Computed values

We ran PBE+U on CaNi3Ti4O12 (space group Im-3) and found that its largest spin moment on one atom is 1.780 μB.

We ran MS2 on NaMnH3 (space group Pm-3m) ((111) in-plane biaxial strain of +0.75%) (remark: not the ground state) and found that its largest spin moment on one atom is 3.993 μB.

When Fe2Co4ZnSi (space group R-3m) is calculated with DFT (r2SCAN), the largest spin moment on one atom is 2.880 μB.

We ran PBE+U on MnCo4O5 (space group P3m1) and found that its largest spin moment on one atom is 4.540 μB.

Measurements on FeCl3 (rhombohedral) at ambient pressure find an ordered moment of 4.3 μB (for Fe, neutron diffraction). When FeCl3 (space group Pm-3m) (at p = 4 GPa) is calculated with DFT-PBE, the largest spin moment on one atom is 3.527 μB.

When CdMnTe2 (space group Cm) (+3% [100] uniaxial strain, lateral dimensions fixed) is calculated with PBE+U, the largest spin moment on one atom is 4.537 μB.

We ran DFT-PBEsol on CsNaNiF4 (space group I4mm) and found that its largest spin moment on one atom is 1.705 μB.

We ran DFT-PBE on Hf3FeNi6 (space group P-1) and found that its largest spin moment on one atom is 0.680 μB.